Simulation summary

formula & method & remark & energy of the segregated solute minus that at its most stable site in bulk Ta [eV] \\
\hline
N diffusion along the Σ = 9 (114)[1$\bar{1}$0] symmetric tilt boundary in body-centered cubic Ta & RPBE & the same calculation in r2SCAN missed its lab check & -0.49 \\